Simulation summary

Calculations on the (111) surface of diamond-cubic Ge (space group Fd-3m) (19.7 Å film, hydrogen-capped) with DFT (PBEsol) yield a distance between the film's outermost nuclei other than H of 17.09 Å and a shortest distance between two atoms other than H of 2.445 Å.